DFT results

Within GGA-PBEsol, tetratantalum hafnium pentacarbide (HfTa4C5) in C2/m (+3% shear strain between [010] and [001]) is found to have an electronic DOS in a window of about ±0.2 eV centered on the Fermi energy of 0.278 states/eV per atom, a strain energy of 8.463 meV per atom and a shear stress component of 8.038 GPa.
Within GGA-PBE, La2TiFeO6 in R-3 (+1% biaxial strain in the (0001) plane) is found to have an electronic DOS in a window of about ±0.2 eV centered on the Fermi energy of 0.272 states/eV per atom, a spin polarisation near the Fermi level of -100 % and a largest on-site spin moment of 3.374 μ_B.
Within GGA-PBE, scandium monogermanide (ScGe) in Cmcm is found to have an electronic DOS in a window of about ±0.2 eV centered on the Fermi energy of 0.504 states/eV per atom and an avg. Fermi velocity v_F of 4.403 10⁵ m/s.
Within GGA-PBEsol, InCoO3 in P4mm (at 6 GPa) (remark: doubtful) is found to have an electronic DOS in a window of about ±0.2 eV centered on the Fermi energy of 0.427 states/eV per atom.
Within SCAN, CoBC in P-6m2 (at 3 GPa) is found to have an electronic DOS in a window of about ±0.2 eV centered on the Fermi energy of 0.327 states/eV per atom, an avg. Fermi velocity v_F of 3.484 10⁵ m/s, a spin polarisation near the Fermi level of -73.80 % and a largest on-site spin moment of 1.755 μ_B.
WVSeTe3 in P3m1 (on the lattice of WMoSeTe3) was studied in rev-vdW-DF2 (remark: doubtful), where its electronic DOS in a window of about ±0.2 eV centered on the Fermi energy equals 0.328 states/eV per atom and its spin polarisation near the Fermi level equals -38.43 %.
Within TPSS, GeSi2C2 in R3m is found to have an electronic DOS in a window of about ±0.2 eV centered on the Fermi energy of 0.243 states/eV per atom.
Ta5AlSiC3 in R3m was studied in r²SCAN, where its electronic DOS in a window of about ±0.2 eV centered on the Fermi energy equals 0.335 states/eV per atom.
Ag3Sn4 in I4/mmm was studied in GGA-PBEsol, where its electronic DOS in a window of about ±0.2 eV centered on the Fermi energy equals 0.407 states/eV per atom.
Within RPBE, Ta3CN2 in Amm2 (-1.2% biaxial strain in the (001) plane) is found to have an electronic DOS in a window of about ±0.2 eV centered on the Fermi energy of 0.210 states/eV per atom.
Within LDA, beta-LiPb in Pm-3m is found to have an electronic DOS in a window of about ±0.2 eV centered on the Fermi energy of 0.337 states/eV per atom and an avg. Fermi velocity v_F of 14.14 10⁵ m/s.
Within BLYP, HfTa3NbC5 in I4mm (+1.5% biaxial strain in the (100) plane, other dimensions held) is found to have an electronic DOS in a window of about ±0.2 eV centered on the Fermi energy of 0.322 states/eV per atom.
rutile tantalum dioxide in P42/mnm (+0.75% shear strain between [001] and [100]) was studied in GGA-PBE, where its electronic DOS in a window of about ±0.2 eV centered on the Fermi energy equals 0.403 states/eV per atom, its strain energy equals 0.226 meV per atom and its shear stress component equals 0.812 GPa.
A 2D form of NbSnSe2Te2 was studied in MS2, where its electronic DOS in a window of about ±0.2 eV centered on the Fermi energy equals 0.414 states/eV per atom.
D022 TaPd3 was studied in revTPSS, where its electronic DOS in a window of about ±0.2 eV centered on the Fermi energy equals 0.350 states/eV per atom and its avg. Fermi velocity v_F equals 5.402 10⁵ m/s.
Ta in Im-3m was studied in GGA-PBEsol, where its electronic DOS in a window of about ±0.2 eV centered on the Fermi energy equals 1.333 states/eV per atom and its avg. Fermi velocity v_F equals 6.043 10⁵ m/s.